Simulation summary

Task: estimate the rVV10 result for triclinic TiVMn2S8 in P-1, no. 2.
Answer: magnetic moment per atom 0.56 μB/atom

Task: estimate the DFT (r2SCAN) result for tetragonal ZrRuCoGe in P4/nmm, no. 129.
Answer: volume per atom 14.4 Å³/atom

Task: estimate the MS0 result for tetragonal CsLiHgTe2 in I-4m2, no. 119.
Answer: computed energy gap 0.99 eV

Task: estimate the hybrid DFT (HSE06) result for orthorhombic TaRuP in Pnma, no. 62.
Answer: density of states N(E) averaged over approximately E_F ± 0.4 eV 0.185 states/eV per atom

Q: What does evGW0@r²SCAN give for orthorhombic ordered Mg0.25Zn0.75S0.25Te0.75 in Amm2, no. 38 (+2% strain along the [100] axis, no transverse cell relaxation)?
A: The computed energy gap is 1.78 eV.

Q: What does DFT-PBEsol give for trigonal SrCuO6I in P-31c, no. 163 (ε_biax = -1% in the (0001) plane) (remark: doubtful: the average over energy may be far from the value at the Fermi level itself, and can even change the other way)?
A: The density of states N(E) averaged over approximately E_F ± 0.4 eV is 0.555 states/eV per atom.

Q: What does hybrid DFT (HSE06) give for SrPbGeSe4 in Ama2 (+2.4% shear strain between [100] and [010])?
A: The computed minimum direct band gap is 2.345 eV and the median photon energy hν for optical transitions is 5.043 eV.

Q: What does r²SCAN+rVV10 give for tetragonal CuSn3O4 in P4mm, no. 99 (ε_biax = -1% in the (001) plane)?
A: The volume per atom is 16.0 Å³/atom.